{"formula": "Ge6S3SeSn2Te4", "sg": "Pm", "xc": "GGA-PBEsol", "energy of mixing from SnGe3Se2Te2 and SnGe3S2Te2 in the R3m structure [meV/atom]": 7.545}